First-principles data

Calculations on Pt13Ni3 [#38] with r2SCAN yield an elongation of the equilibrium crystal habit of 1.012, a Wulff shape flatness of 1.04, a ⟨γ⟩_Wulff of 1.79 J/m², a ΔE_f (5 nm particle) of 0.153 eV atom⁻¹ and a Wadell sphericity of the Wulff polyhedron of 0.94.
Calculations on Co6Fe [#12] with r2SCAN yield a magnetic moment per atom of 2.05 Bohr magnetons per atom.
With r2SCAN, we obtain for Ga5Sc3O12 [#230] an incompressibility of 181 GPa.
Calculations on the point defect Ga(Sn) in ordered Sn0.25Ge0.75O2 [#71] with r2SCAN, against HSE06's band edges yield an acceptor level above the VBM of 0.64 eV and a trap depth of the deepest defect level, relative to the nearest band edge of 0.64 eV.